Simulation summary

K2Zn6O7 (P42/mnm, No. 136) by PBE0@PBE => calculated direct band gap 3.327 eV
CeS (Fm-3m), (110) surface, 11.9 Å film by DFT-PBEsol => nearest-neighbor distance averaged over all atoms 2.762 Å, slab thickness d between the centres of the outermost atoms 10.04 Å, minimum interatomic distance 2.693 Å
ordered MnS0.5Se0.5 (P3m1, No. 156), (11-20)-oriented surface, 8.0 Å slab by vdW-DF2 (remark: not the ground state; doubtful) => electron work function 4.97 eV
Ba2Mg3Zr2Co2 (P2/m, No. 10) by PET-OMat-S (machine-learned potential) => K0 37 GPa
Hg2ZnTe3 (Imm2) by PET-MAD-S 1.6 (machine-learned potential) => V/N 33.0 Å3/atom
Ag2O3 (Fdd2, No. 43), (010)-oriented surface, 12.9 Å slab by r2SCANh+D4 (remark: doubtful: the step to a band edge, which was taken from another method's bands, may not hold here) => ionization energy 7.41 eV
InAlN2 (P3m1), Ge substituting for In, under +1.5% of biaxial strain in the (0001) plane (on the ordered crystal's own axes), 1 in 9 by DFT-PBE => calculated largest gap near EF 0.986 eV, calculated electronic gap between occupied and empty levels 0.000 eV [expt.: Al0.5In0.5N (alloy, wurtzite, P63mc): optical gap 2.56 eV (film, sputtered on sapphire, degenerate n-type 10^20-10^21 cm-3, Burstein-Moss shifted)]
Ti2CoAl3 (P4mm, No. 99), (110)-oriented surface, 4.1 Å slab by DFT-PBE => electron work function 3.70 eV
ordered In0.5Ga0.5Se, neutral v_Ga in a sheet, 48-atom supercell, referenced to the pure elements by DFT-r2SCAN => ΔEf 2.59 eV
ordered Si0.75Ge0.25 (P-4m2, No. 115) by rSCAN (remark: doubtful: it includes the strain energy of another functional's geometry) => mixing enthalpy (reference states: Si and Ge, both in space group Fd-3m) 12.97 meV atom⁻¹
ordered AlP0.5As0.5 (Cm, No. 8), (010)-oriented surface, 17.9 Å slab by PBE0@PBE => electron affinity 3.92 eV
Au2Ag7InSn2 (Amm2, No. 38) by DFT-PBE => V/N 20.1 Å3/atom
zinc blende Si0.5Ge0.5, As_Ge, 12.5% As doping by revTPSS (remark: doubtful) => net spin magnetization integrated over the cell 0.003 μ_B, largest local magnetic moment (spin contribution) 0.000 μ_B
TiO2(B) (C2/m), (100) surface, 17.3 Å film by Buckingham (force field) => specific surface energy 1.20 J/m2 [expt.: TiO2 (rutile, P42/mnm): mean surface energy 2.2 J/m² (calorimetry)]
GeCrTe3 (R-3), sheet, 2 layers by r2SCAN+D3(BJ) => ionization energy 5.17 eV
MgCd5O6 (C2, No. 5) by DFT-PBEsol => E_f -1.29 eV/atom
Mg4Sb2O (I4/mmm) by DFT-r2SCAN (remark: doubtful: it includes the strain energy of another functional's geometry) => E_f -1.12 eV/atom
rhombohedral MoS2 by non-SCC DFTB+LJ (tight binding) => calculated Eg 1.67 eV
CsK3P2O6F2 (Pmn21, No. 31) by DFT-PBEsol (remark: doubtful) => direction-averaged hole mass mh (harmonic mean) 3.916 m0
RuNi3 (Pmmn, No. 59), (100)-oriented surface, 8.2 Å slab by DFT-PBEsol => electron work function 5.25 eV
TaWO4 (Cmmm, No. 65), (100)-oriented surface, 14.0 Å slab by DFT-PBEsol => nearest-neighbor distance averaged over all atoms 1.973 Å, slab thickness d between the centres of the outermost atoms 13.59 Å, minimum interatomic distance 1.864 Å
wurtzite AlP (P63mc), (11-20) surface, 15.5 Å film by DFT (LDA) (remark: doubtful: it includes the strain energy of another functional's geometry) => specific surface energy 1.01 J/m2
In4Se3S (Cm) by PBE+D3(BJ) => lowest ω_opt(Γ) (< 0 if imaginary) 39.79 cm⁻¹
ordered CdSe0.2Te0.8 (R3m, No. 160) by DFT-PBEsol (remark: without LO-TO splitting) => highest phonon wavenumber at q = 0 (without LO–TO splitting) 183 cm⁻¹